Task: estimate the TASK result for BaSrPH (P6$_3$mc).
Answer: calculated minimum direct band gap 3.086 eV

Task: estimate the LDA result for PtCuAl$_6$ (P4/mmm).
Answer: calculated VBM–CBM gap 0.00 eV

Task: estimate the r²SCAN+D3(BJ)+SOC result for CuHSe (P-1).
Answer: DOS within ~0.2 eV of E$_F$ 0.595 states/eV per atom

Q: What does r²SCAN+D3(BJ) give for Sr$_3$Ga$_3$Ge$_2$SbO$_{14}$ (P321) (biaxial ε$_∥$ = -1.5%, (0001) plane)?
A: The strain energy is 3.389 meV per atom and the average of the two in-plane principal stresses (tension taken as positive) is -2.760 GPa.

Q: What does PBEsol give for TlGaAlP3 (P3m1)?
A: The cell volume per atom is 22.3 Å^3/atom.

Q: What does BEEF-vdW give for K2AlF6 (P-3m1)?
A: The cell volume per atom is 15.4 Å^3/atom.

Task: estimate the PBEsol result for TiPdPtGa (F-43m).
Answer: DOS within ~0.2 eV of E$_F$ 0.775 states/eV per atom and ⟨v$_F$⟩ 3.136 10⁵ m/s

Q: What does PET-OMat-S (machine-learned potential) give for Li$_2$MgZnN$_2$ (R3m)?
A: The cell volume per atom is 10.2 Å^3/atom.

Task: estimate the MACE-MPA-0 (machine-learned potential) result for ZrCoZn (Cmcm) (ε_[001] = +1.6%, uniaxial).
Answer: strain energy 1.769 meV per atom and σ (uniaxial, tension positive) 2.240 GPa

Q: What does PBEsol give for K2PtSe2 (Immm) (+1.5% shear strain between [100] and [010])?
A: The strain energy is 0.342 meV per atom and the τ$_{shear}$ is 0.276 GPa.

Task: estimate the rVV10 result for YSeF (P-6m2).
Answer: calculated VBM–CBM gap 1.46 eV

Task: estimate the WC result for SrF$_2$ (P-62m) (lattice fixed to that of BaF$_2$).
Answer: calculated minimum direct band gap 5.814 eV

Task: estimate the HSE06 result for LuScSe2 (P4/mmm).
Answer: calculated VBM–CBM gap 0.00 eV

Task: estimate the rev-vdW-DF2 result for PbSH2 (Cm) (remark: without LO-TO splitting).
Answer: highest-frequency Γ mode without LO–TO splitting 4211 cm^-1

Q: What does HSE06 give for KBrCl$_2$ (R-3m) (sheared by +1.5% between the [1-100] and [0001] axes)?
A: The calculated VBM–CBM gap is 3.78 eV.

Q: What does SevenNet-l3i5 (machine-learned potential) give for LaPdZn$_2$ (R3m)?
A: The B$_0$ is 69 GPa.

Task: estimate the HSE06 result for NbMnFe (Imma).
Answer: elastic Debye temperature θ$_D$ 333.4 K

Q: What does GFN1-xTB (tight binding) give for GaAl$_2$P$_2$As (I-4m2) (biaxial ε$_∥$ = +3%, (001) plane)?
A: The cell volume per atom is 22.4 Å^3/atom.

Q: What does HSE06 give for AlInPSb (Cm)?
A: The enthalpy of mixing ΔH$_{mix}$ from the Cm end members Al$_2$PSb and In$_2$PSb is -2.530 meV per atom.

Task: estimate the HSE06 result for Ba$_2$SnS$_4$ (Ama2).
Answer: calculated minimum direct band gap 3.550 eV and harmonic average of the effective mass of holes over crystal directions 0.820 m0

Q: What does RPA@r²SCAN give for CaMgH$_2$N$_2$ (Pnnm)?
A: The formation energy is -0.65 eV per atom.

Q: What does MACE-MPA-0 (machine-learned potential) give for BaSrSe2O6 (R-3) (under uniaxial strain of +1.5% in the [1-100] direction)?
A: The strain energy is 0.717 meV per atom and the σ (uniaxial, tension positive) is 0.823 GPa.

Q: What does r²SCAN give for K$_2$BaMo$_2$O$_8$ (R-3m) (ε_[1-100] = +1%, uniaxial)?
A: The unit-cell parameter a is 6.040 Å, the unit-cell edge length c is 21.37 Å, the ρ is 3.979 g/cm^3, the mean nearest-neighbour (NN) spacing is 1.983 Å, the minimum first-shell distance around K is 2.678 Å and the maximum first-shell K–neighbour separation r$_{max}$ is 3.148 Å.

Task: estimate the LDA result for NiRhF$_6$ (R-3) (biaxial ε$_∥$ = -1.2%, (0001) plane).
Answer: calculated VBM–CBM gap 0.00 eV

Q: What does HSE06 give for BaAg2SiS2Te2 (C2) (+0.8% biaxial strain in the (001) plane)?
A: The calculated minimum direct band gap is 1.734 eV, the strain energy is 0.442 meV per atom and the average of the two in-plane principal stresses (tension taken as positive) is 0.314 GPa.

Task: estimate the PET-OMat-S (machine-learned potential) result for Mg$_3$Ti$_2$Ru (P4/mmm).
Answer: B$_0$ 65 GPa

Q: What does MS-B86bl give for LiTaF6 (Fm-3m)?
A: The cell volume per atom is 16.2 Å^3/atom.

Q: What does PBEsol give for V$_3$Mo$_5$ (P4/mmm) (biaxial ε$_∥$ = -0.5%, (001) plane)?
A: The DOS within ~0.2 eV of E$_F$ is 0.560 states/eV per atom, the strain energy is 1.041 meV per atom and the average of the two in-plane principal stresses (tension taken as positive) is -2.500 GPa.

Task: estimate the MS2 result for CaMgZn$_2$Al$_2$ (P-3m1) (remark: doubtful: it includes the strain energy of another functional's geometry).
Answer: formation energy -0.16 eV per atom

Task: estimate the HSE06 result for anti-CdCl2-type Y$_2$C (biaxial ε$_∥$ = +1.6%, (0001) plane).
Answer: DOS within ~0.2 eV of E$_F$ 0.519 states/eV per atom, ⟨v$_F$⟩ 1.910 10⁵ m/s, strain energy 6.929 meV per atom and average of the two in-plane principal stresses (tension taken as positive) 3.043 GPa

Q: What does r²SCAN give for Ga$_4$Al$_4$P$_3$As$_5$ (Cm)?
A: The average nearest-neighbor distance at the 4-coordinate Ga site is 2.432 Å.

Task: estimate the HSE06 result for Rb$_2$SnCd$_2$Te$_4$ (C2/m).
Answer: average electron effective mass 0.35 m0